r²SCAN gives triclinic Si3GeN4SeO (space group P1, No. 1) (under biaxial strain of +1.5% in the (100) plane) (remark: doubtful) a m_h* (harmonic average over directions) of 3.507 m0.